DFT results

Within PBEsol+DMFT at 600 K with a fixed double counting, Al<sub>8</sub>Fe<sub>4</sub>La in P1, #1 (double counting: fixed, kelvin: 600) is found to have a magnetic ions' share of the states at the poorer edge of the gap by DMFT, taken as 0 if there is no gap or a wide band sets it of 0.00 %.